According to r2SCAN meta-GGA, a (0 1 0)-oriented Ti2PtNiSi2 surface (Pmc2_1) (21.7-Å-thick slab) (remark: doubtful: it includes the strain energy of another functional's geometry) has a surface energy of 2.61 J/m².
At the DFT (PBE) level, the (110) surface of Pd (Fm-3m) (6.8 Å film) (remark: doubtful: it includes the strain energy of another functional's geometry) shows a surface energy of 1.56 J/m². When Pd (fcc, Fm-3m) is measured, the mean surface energy is 2.1 J/m².
According to DFT (PBE), a (11-20)-oriented IrCoSi4 surface (R-3m) (5.8-Å-thick slab) (remark: doubtful: it includes the strain energy of another functional's geometry) has a surface energy of 1.43 J/m².
According to DFT-LDA, the (110) surface of zinc-blende ZnS (F-43m) (15.1 Å film) (remark: doubtful: it includes the strain energy of another functional's geometry) has a surface energy of 0.66 J/m².
According to DFT (PBEsol), a (1 0 0)-oriented CaCdF4 surface (C2/m) (6.2-Å-thick slab) has a surface energy of 0.40 J/m².
At the CHGNet 0.3.0 (machine-learned potential) level, the (010) surface of H-LaBO3 (P21/m) (10.3 Å film) shows a surface energy of 0.77 J/m².
According to DFT (PBEsol), the (100) surface of Ga2Al3P2As3 (Imm2) (4.0 Å film) has a surface energy of 0.67 J/m².
At the DFT (PBE) level, the (100) surface of LaGeSn (I-4m2) (6.5 Å film) shows a surface energy of 0.74 J/m².